At the LAK on r2SCAN geometries level, 1.5×10²¹ cm⁻³ As-doped Si3Ge (P-4m2 host, Ge-site dopant fraction 12.5%) (chemically ordered alloy, periodic neutral impurities, r2SCAN lattice of the undoped host, spin-orbit coupling neglected) (remark: not checked against measurements) shows a Fermi level position above the conduction band edge of the undoped host in the rigid-band approximation (RBA) at the same electron count of 0.499 eV and a N(E_F) of the undoped host with rigid bands filled to the same electron concentration of 7.3e+21 per eV per cm³.

According to LAK on r2SCAN geometries, In2O3 (Ia-3) with W on 3.12% of the In sites (9.5×10²⁰ cm⁻³) (periodic array of neutral dopants, site beside 6 O, at the undoped r2SCAN lattice, site symmetry 2, no spin-orbit coupling) (remark: not checked against measurements; another form is close in energy, and other methods may prefer it) has a Fermi level position above the conduction band edge of the undoped host in the rigid-band approximation (RBA) at the same electron count of 1.172 eV and a N(E_F) of the undoped host with rigid bands filled to the same electron concentration of 1.6e+21 per eV per cm³.